Calculated properties

1. Si3C2Ge (I-4m2, #119), substitutional B impurity at the C site, sublattice concentration 1/10: PET-MAD-S 1.6 (machine-learned potential) substitution energy -0.2 eV
2. B1 zirconium carbide, substitutional W impurity at the Zr site, sublattice concentration 1/16: PBEsol substitution energy 1.6 eV